| crystal | space group | case | experiment | method | remark | ΔE<sub>f</sub> [eV atom⁻¹] |
|---|---|---|---|---|---|---|
| GdAsO3 | P21/c | - | - | PBE+U | - | -2.77 |
| In<sub>5</sub>PAs<sub>4</sub> | No. 119 | - | - | r²SCAN | - | -0.38 |
| SnGe<sub>7</sub> | No. 25 | - | - | PBE | - | 0.04 |
| Sn<sub>5</sub>Cr<sub>6</sub>La | No. 166 | - | - | PBE | - | 0.12 |
| Mo<sub>5</sub>WNb | No. 42 | - | - | PET-OMAD-S (machine-learned potential) | - | -0.02 |
| PdCo<sub>3</sub>Fe<sub>4</sub> | No. 123 | - | - | revPBE | doubtful: it includes the strain energy of another functional's geometry | -0.02 |
| Al<sub>2</sub>Ga<sub>4</sub>N<sub>3</sub>P<sub>3</sub> | No. 8 | - | - | MACE-MPA-0 (machine-learned potential) | - | -0.47 |
| TlMn<sub>2</sub>S<sub>2</sub> | No. 139 | - | - | PET-OMat-S (machine-learned potential) | doubtful: it relaxed to a cell whose proportions differ from the given one's by over 8% | -0.41 |
| AgScO<sub>3</sub> | No. 221 | - | - | MACE-MPA-0 (machine-learned potential) | - | -0.86 |
| NbP (niobium monophosphide) | No. 194 | initial structure: NiAs type | - | AM05 | - | -1.05 |
| TiSiC2 | P3m1 | - | - | PET-OMAD-S (machine-learned potential) | - | -0.12 |
| AlNbTiC | No. 187 | - | - | PBE | doubtful: it includes the strain energy of another functional's geometry | -0.67 |
| WGeSiO<sub>6</sub> | No. 3 | - | - | r²SCAN | - | -2.06 |
| CaSrSn2O6 | P4/mmm | - | - | r2SCAN+D3(BJ) | doubtful: it includes the strain energy of another functional's geometry | -2.48 |
| HgTe<sub>5</sub> | No. 53 | - | - | optB88-vdW | doubtful: it includes the strain energy of another functional's geometry | 0.19 |
| Mg<sub>2</sub>PI | No. 156 | - | - | PET-MAD-S 1.6 (machine-learned potential) | - | -0.98 |
| NbScC<sub>2</sub> | No. 123 | - | - | MACE-MPA-0 (machine-learned potential) | - | -0.59 |
| Zn<sub>3</sub>CdTe<sub>4</sub> | No. 160 | - | - | MACE-MPA-0 (machine-learned potential) | - | -0.48 |
| MoReS4 | R3m | - | - | rev-vdW-DF2 | - | -0.71 |
| Tl<sub>2</sub>Cs<sub>3</sub>Cl<sub>5</sub> | No. 123 | - | - | PET-MAD-S 1.6 (machine-learned potential) | - | -1.83 |
| WC (tungsten monocarbide) | No. 186 | - | WC (P-6m2): formation enthalpy = -37.7 kJ/mol (298 K) | PBE | - | 0.42 |
| InCu<sub>4</sub>Mn | No. 186 | - | - | PBE | - | 0.05 |
| WS<sub>3</sub> (tungsten(VI) sulfide) | No. 63 | - | - | PBE | - | -0.16 |
| B2 ZnAu | Pm-3m | - | formation enthalpy = -46.1 kJ/mol (298 K) | PBEsol | - | -0.22 |